DFT results

According to DFT-LDA, a neutral Sn-on-Nb antisite in A15 Nb3Sn (Pm-3n) (32-atom cell) has a density of states within about 0.4 eV of the Fermi energy of 0.949 states/eV per atom.